Calculated properties

cubic indium aluminum arsenide In<sub>3</sub>AlAs<sub>4</sub> [P-43m, no. 215], molybdenum-for-indium substitution (Mo<sub>In</sub>), atomically ordered alloy by DD-RSH-CAM -> shortest Mo–As separation, defect charge 0 2.53 angstrom, off-center displacement of Mo (charge state 0) 0.05 angstrom
zinc-blende GaAs [F-43m], Mo on Ga's site by DD-RSH-CAM -> shortest Mo–As separation, defect charge +1 2.46 angstrom, off-center displacement of Mo (charge state +1) 0.11 angstrom, shortest Mo–As separation, defect charge 0 2.47 angstrom, off-center displacement of Mo (charge state 0) 0.07 angstrom, shortest Mo–As separation, defect charge -1 2.40 angstrom, off-center displacement of Mo (charge state -1) 0.01 angstrom